Simulation summary

- BaSn2Bi (Cm): r²SCAN+rVV10 nearest neighbours (Sn–Sn) 2.96 Å, nearest neighbours (Sn–Bi) 3.24 Å, nearest neighbours (Ba–Sn) 3.53 Å, nearest neighbours (Ba–Bi) 3.58 Å
- Ba2Pt6GeSb (R-3m): r2SCAN meta-GGA nearest neighbours (Pt–Ge) 2.49 Å, nearest neighbours (Pt–Sb) 2.57 Å, nearest neighbours (Ba–Pt) 3.25 Å
- SrMoCoP2 (I-4m2): r2SCAN meta-GGA nearest neighbours (Co–P) 2.34 Å, nearest neighbours (Mo–P) 2.34 Å, nearest neighbours (Sr–P) 3.27 Å
- strontium stannate (SrSnO3) (C2/m): r2SCAN meta-GGA nearest neighbours (Sn–O) 2.00 Å, nearest neighbours (Sr–O) 2.39 Å